First-principles data

Q: What does GGA-PBE give for B$_5$F$_9$K$_2$O$_4$ (P1)?
A: The formation energy is -2.78 eV atom⁻¹.

Task: estimate the r2SCAN meta-GGA result for NaAgF3 (C2/c).
Answer: formation energy -1.97 eV atom⁻¹

Q: What does rev-vdW-DF2 give for SeSO4Cl2 (P1)?
A: The formation energy is -0.54 eV atom⁻¹.

Q: What does r²SCAN+U give for Mn3VO4 (Pm-3m)?
A: The formation energy is -2.00 eV atom⁻¹.

Task: estimate the r²SCAN+U result for LiNiO$_9$P$_3$ (R3).
Answer: formation energy -2.29 eV atom⁻¹

Task: estimate the r²SCAN+D4 result for AsOBr₃ (Pnma).
Answer: formation energy -0.49 eV atom⁻¹

Task: estimate the r2SCAN meta-GGA result for Y2Pt9Ga8 (R-3m).
Answer: formation energy -0.81 eV atom⁻¹

Task: estimate the r²SCAN+rVV10 result for CF$_2$NSc$_3$ (P2/m).
Answer: formation energy -2.56 eV atom⁻¹

Task: estimate the r²SCAN+rVV10 result for Ba2N (P-3m1).
Answer: formation energy -0.64 eV atom⁻¹

Task: estimate the r2SCAN meta-GGA result for HgPtY (P$\bar{6}$2m).
Answer: formation energy -0.93 eV atom⁻¹

Q: What does r2SCAN meta-GGA give for GdMgSn (I4/mmm)?
A: The formation energy is -0.65 eV atom⁻¹.

Q: What does r2SCAN meta-GGA give for LaCu5Ge3 (Cmcm)?
A: The formation energy is -0.29 eV atom⁻¹.

Task: estimate the r²SCAN+U+rVV10 result for Br$_4$LiV (P2$_1$/c).
Answer: formation energy -1.22 eV atom⁻¹

Q: What does r²SCAN+U give for Co$_3$Mn$_4$O$_8$ (R$\bar{3}$m)?
A: The formation energy is -1.68 eV atom⁻¹.

Q: What does r2SCAN meta-GGA give for Ca$_2$Ga$_2$O$_5$ (Ima2)?
A: The formation energy is -2.63 eV atom⁻¹.

Q: What does r2SCAN meta-GGA give for IrMgZn$_2$ (Fm$\bar{3}$m)?
A: The formation energy is -0.30 eV atom⁻¹.

Q: What does r2SCAN meta-GGA give for Sr2TeS (R-3m)?
A: The formation energy is -2.21 eV atom⁻¹.

Task: estimate the GGA-PBE result for hR24-tungsten triboride.
Answer: formation energy -0.21 eV atom⁻¹

Task: estimate the r²SCAN+rVV10 result for half-Heusler PdSnTi (F$\bar{4}$3m).
Answer: formation energy -0.64 eV atom⁻¹

Task: estimate the GGA-PBEsol result for Co$_3$HZn (P3m1).
Answer: formation energy -0.04 eV atom⁻¹

Q: What does r²SCAN+rVV10 give for FLaSbSc (I4/mmm)?
A: The formation energy is -2.22 eV atom⁻¹.

Q: What does GGA-PBE give for CrVF5 (C2/c)?
A: The formation energy is -2.58 eV atom⁻¹.

Q: What does r2SCAN meta-GGA give for CsICl (I4/mmm)?
A: The formation energy is -1.52 eV atom⁻¹.

Task: estimate the r²SCAN+rVV10 result for CCl$_2$Zr$_2$ (P$\bar{3}$m1).
Answer: formation energy -1.79 eV atom⁻¹

Q: What does r2SCAN meta-GGA give for AgCl$_6$CsSi (P2$_1$)?
A: The formation energy is -1.44 eV atom⁻¹.

Q: What does GGA-PBE give for BrLuNd$_2$O$_4$ (P4/nbm)?
A: The formation energy is -3.04 eV atom⁻¹.

Task: estimate the r2SCAN meta-GGA result for Co$_8$LaSi$_5$ (I4/mcm).
Answer: formation energy -0.41 eV atom⁻¹

Q: What does r2SCAN meta-GGA give for K2NaFeO2 (Ama2)?
A: The formation energy is -1.24 eV atom⁻¹.

Task: estimate the r²SCAN+U result for MgNi$_5$O$_6$ (C2/m).
Answer: formation energy -1.54 eV atom⁻¹

Task: estimate the r²SCAN+rVV10 result for W2HgAs (P4/nmm).
Answer: formation energy 0.06 eV atom⁻¹

Q: What does r2SCAN meta-GGA give for BaFe$_2$N$_2$ (I4/mmm)?
A: The formation energy is -0.34 eV atom⁻¹.

Q: What does r2SCAN meta-GGA give for AsNiY (P$\bar{6}$2m)?
A: The formation energy is -1.00 eV atom⁻¹.